First-principles data

Compound  Case  Method  Remark  Result
monoclinic strontium orthosilicate  Ru dopant on a Si site, 1 out of 4  HSE06  doubtful  calculated widest gap near the Fermi level 2.692 eV
WMo<sub>4</sub>S<sub>4</sub>Se<sub>6</sub>  Te dopant on a Se site (site 1 of 6) in a sheet, 1 out of 12  HISS  -  calculated widest gap near the Fermi level 2.095 eV; calculated gap between filled and empty levels 2.095 eV